{"compound": "a shorted capacitor of wurtzite Al0.86B0.14N (0001) between Si-ended CoSi2(111) electrodes", "system": "8 cation planes thick, ordered alloy with zigzag chains of the rarer cation, fluorite-type CoSi2 strained to fit the film, abrupt single-domain model", "method": "r2SCAN+rVV10", "remark": "not checked against measurements", "mean bulk cation–anion polar displacement along the out-of-plane direction [Å]": 0.56}
{"compound": "short-circuited TiB₂/wz-Ga₀.₆₇Sc₀.₃₃N/TiB₂ heterostructure (B-terminated electrodes, all layers (0001)-oriented)", "system": "N = 8 cation planes, zigzag-chain ordering of the minority cation, TiB₂ (AlB₂ type) strained to the film, monodomain", "method": "r2SCAN+rVV10", "remark": "not checked against measurements", "mean bulk cation–anion polar displacement along the out-of-plane direction [Å]": 0.58}